Simulation summary

r²SCAN+rVV10 on rev-vdW-DF2 geometries gives Zn adatom on a free-standing 1H-TaS2 monolayer with a V_S2 column vacancy (top and bottom S of the same column missing) (remark: not checked against measurements; noisy, as this method makes the sheet falsely magnetic) a permeation barrier across the sheet, referenced to the landing site of 1.27 eV.
r²SCAN+rVV10 gives one Li atom adsorbed on free-standing monolayer h-BN with a six-atom (one-ring) hole whose 6 rim atoms are each capped by one H (remark: not checked against measurements) a permeation barrier across the sheet, referenced to the landing site of 0.49 eV.
RPBE on r²SCAN+rVV10 geometries gives single K atom on S-deficient freestanding monolayer 1T-HfS2, with a closest pair of S atoms removed from the top and bottom surfaces (remark: not checked against measurements) a permeation barrier across the sheet, referenced to the landing site of 2.86 eV.
RPBE on r²SCAN+rVV10 geometries predicts that K adatom on a free-standing 1H-WSe2 monolayer with a V_Se2 column vacancy (top and bottom Se of the same column missing) (remark: not checked against measurements; the top is a crossing of two electronic states; the highest hop lies on one face, not in the crossing) has a permeation barrier across the sheet, referenced to the landing site of 6.64 eV.
RPBE on r²SCAN+rVV10 geometries gives one Au adatom on free-standing monolayer 1T-PtSe2 with one Pt vacancy (remark: not checked against measurements; a trap on the path costs more to leave; leaving the opening costs more) a crossing barrier from the lower face to the upper face, with the landed adatom as initial state of 1.08 eV.
HSE06+rVV10 on r²SCAN+rVV10 geometries predicts that an isolated Na atom on unsupported graphene with a carbon divacancy (remark: not checked against measurements) has a permeation barrier across the sheet, referenced to the landing site of 4.24 eV.
rev-vdW-DF2 on r²SCAN+rVV10 geometries gives one Sc atom on free-standing pristine monolayer 1H-WSe2 (remark: not checked against measurements; assumes that the spin changes freely) a permeation barrier across the sheet, referenced to the landing site of 1.62 eV.
r²SCAN+rVV10 predicts that Li adatom on a free-standing 1H-MoS2 monolayer with a V_S2 column vacancy (top and bottom S of the same column missing) (remark: not checked against measurements; the path crosses beside the opening) has a permeation barrier across the sheet, referenced to the landing site of 4.64 eV.
RPBE on r²SCAN+rVV10 geometries gives one gold atom on a suspended hexagonal BN single layer with one boron monovacancy (remark: not checked against measurements; assumes that the spin changes freely; leaving the opening costs more) a permeation barrier across the sheet, referenced to the landing site of 0.85 eV.
rev-vdW-DF2 on r²SCAN+rVV10 geometries predicts that one bismuth atom on an unsupported 1H-WSe2 monolayer with two neighbouring selenium vacancies on the upper side (remark: not checked against measurements) has a penetration barrier from above, relative to the landing site of 6.40 eV and a crossing barrier from the lower face to the upper face, with the landed adatom as initial state of 3.62 eV.
RPBE on r²SCAN+rVV10 geometries gives one In atom on a free-standing trigonal-prismatic (1H) MoS2 monolayer missing one S atom from its upper face (remark: not checked against measurements) a penetration barrier from above, relative to the landing site of 6.88 eV and a crossing barrier from the lower face to the upper face, with the landed adatom as initial state of 6.52 eV.
RPBE on r²SCAN+rVV10 geometries predicts that one Ti atom on a free-standing 1H-WS2 sheet with a WS3 vacancy complex cut from the top side, three S neighbours of the missing W being absent (remark: not checked against measurements; leaving the opening costs more) has a crossing barrier from the lower face to the upper face, with the landed adatom as initial state of 0.04 eV and a penetration barrier through the sheet from the most stable site of 0.05 eV.
rev-vdW-DF2 on r²SCAN+rVV10 geometries predicts that single Pt atom on suspended graphene with a hexavacancy (one C6 ring missing) whose 6 rim atoms are each saturated with one F (remark: not checked against measurements; a trap on the path costs more to leave) has a permeation barrier across the sheet, referenced to the landing site of 1.94 eV.
rev-vdW-DF2 on r²SCAN+rVV10 geometries predicts that single Ir atom on freestanding pristine monolayer MoTe2 in the 1H phase (remark: not checked against measurements; a trap on the path costs more to leave) has a permeation barrier across the sheet, referenced to the landing site of 0.29 eV.
RPBE on r²SCAN+rVV10 geometries predicts that Pb adatom on a free-standing 1H-MoS2 monolayer with a V_S2 column vacancy (top and bottom S of the same column missing) (remark: not checked against measurements) has a permeation barrier across the sheet, referenced to the landing site of 4.98 eV.
rev-vdW-DF2 on r²SCAN+rVV10 geometries predicts that Ir adatom on a free-standing 1H-MoS2 monolayer with a V_S2 column vacancy (top and bottom S of the same column missing) (remark: not checked against measurements; leaving the opening costs more) has a permeation barrier across the sheet, referenced to the landing site of 1.83 eV.